TiTaRu6 intermetallic in P4/mmm, neutral vacant Ta site, simulation box of 32 atoms; PBEsol; density of states within about 0.4 eV of the Fermi level: 1.240 states/eV per atom
vanadium(IV) oxyfluoride (VOF2) in Imm2, 2D slab, 2-layer-thick film; rev-vdW-DF2; largest spin moment on one atom: 1.026 μB